DFT results

## monoclinic ordered Hf0.5Ti0.5Se2 in Cm
rVV10 results
volume per atom: 24.2 Å^3/atom

## trigonal Na2BeGeAs2 in P3m1
PET-OMAD-S (machine-learned potential) results
remark: without LO-TO splitting
highest optical phonon frequency at Γ: 592 cm⁻¹

## BaCrF6 in Fm-3m
MACE-MPA-0 (machine-learned potential) results
isotropic shear modulus μ (Hill approximation): 19.16 GPa
modulus of elasticity (Hill average): 49.31 GPa
elastic modulus C11: 89.70 GPa
elastic modulus C12: 12.93 GPa
elastic modulus C44: 11.56 GPa
Poisson's ratio νH in the Hill approximation: 0.287

## tetragonal MgScTa in I4mm
DFT-LDA results
ΔEf: 0.12 eV atom⁻¹

## monoclinic Sb2O3 in P21/c
optB88-vdW results
remark: doubtful: it relaxed to a cell whose proportions differ from the given one's by over 8%
energy relative to the Pccn phase: 34.38 meV per atom

## tetragonal AuAg8 in I4/mmm
GFN1-xTB (tight binding) results
volume per atom: 19.0 Å^3/atom

## orthorhombic Al3BAs3Sb in Amm2, on the lattice of Al3BP3Sb
HSE06 hybrid DFT results
theoretical lowest direct band-gap energy E_dir: 1.356 eV

## tetragonal Ti2Pt8Zn3InGa2 in I4/mmm
PET-OMat-S (machine-learned potential) results
isotropic shear modulus μ (Hill approximation): 53.95 GPa
modulus of elasticity (Hill average): 146.3 GPa
elastic modulus C11: 302.4 GPa
elastic modulus C12: 79.32 GPa
elastic modulus C13: 127.8 GPa
elastic modulus C33: 250.2 GPa

## hexagonal Na3Ba3Sb2Bi in P-62m
SCAN+rVV10 results
directionally averaged hole effective mass (harmonic mean): 0.266 m0

## tetragonal FePtPdNi5 in P4/mmm
EAM (force field) results
lowest optical phonon frequency at Γ (imaginary shown as negative): 94.28 cm⁻¹

## Co7Ge in Fm-3m
SevenNet-l3i5 (machine-learned potential) results
compression modulus: 164 GPa

## cubic AuAgSn4 in Fd-3m
DFT (PBEsol) results
volume per atom: 24.8 Å^3/atom